Computed values

Calculations on a defect pair of Mg at the Zn position and Cu at the Zn position in B4 zinc oxide (0 charge state, S = 1/2, symmetry close to C1) with DD-PBE0 on HSE06 geometries yield a total net spin on copper atoms of 0.80 electrons, a total net spin on magnesium atoms of 0.00 electrons, a total net spin on oxygen atoms of 0.19 electrons and a total net spin on zinc atoms of 0.01 electrons.